DFT results

Q: What does r2SCAN give for Bi on Si's site next to interstitial F in diamond cubic Si [Fd-3m] (charge 0, C3v symmetry, local vibrational mode: the only one, mainly a stretch of Si-F)?
A: The share of the mode's kinetic energy (on the defect's F) is 0.55, the share of the mode's kinetic energy (on a Si 1.72 Å from the defect's F) is 0.34 and the angle of the motion from a ⟨111⟩ direction (for the defect's F) is 0 degrees.

Q: What does r2SCAN give for the V_C-H_i complex in 4H-silicon carbide (4H polytype, charge -1, C1 symmetry, local vibrational mode: the highest of 2, an asymmetric Si-H-Si stretch)?
A: The share of the mode's kinetic energy (on the defect's H) is 0.97 and the angle of the motion from the c axis (for the defect's H) is 42 degrees.

Q: What does r2SCAN give for B on Si's site next to a vacancy of O in alpha-quartz SiO2 [P3221] (charge +1, C1 symmetry, local vibrational mode: the highest of 4, mainly a stretch of O-B)?
A: The share of the mode's kinetic energy (on the defect's B) is 0.50, the share of the mode's kinetic energy (on an O 1.36 Å from the defect's B) is 0.36, the share of the mode's kinetic energy (on an O 1.37 Å from the defect's B) is 0.03 and the angle of the motion from the c axis (for the defect's B) is 49 degrees.

Task: estimate the r2SCAN result for B on Ga's site next to Zn on Ga's site in wurtzite GaN [P63mc] (charge -1, C1 symmetry, local vibrational mode: the 4th highest of 8, mostly of atoms other than the defect's B, in a phonon gap).
Answer: share of the mode's kinetic energy (on an N 1.60 Å from the defect's B) 0.23, share of the mode's kinetic energy (on an N 1.68 Å from the defect's B) 0.18, share of the mode's kinetic energy (on an N 1.67 Å from the defect's B) 0.14, share of the mode's kinetic energy (on a nearby N, the higher in share of 2 such) 0.09, share of the mode's kinetic energy (on an N 1.70 Å from the defect's B) 0.08 and share of the mode's kinetic energy (on a nearby N, the lower in share of 2 such) 0.04